When nitrogen replacing O at the (-111) twin boundary in monoclinic HfO2 (substituting for O 0.3 Å from the boundary plane, charge -1, one solute atom per 1.32 nm²) is calculated with r²SCAN (remark: not checked against measurements; no finite-size charge correction; the two grains differ in potential), the segregation energy from substitutional solution in the HfO2 bulk (negative when the solute is bound) is -0.14 eV.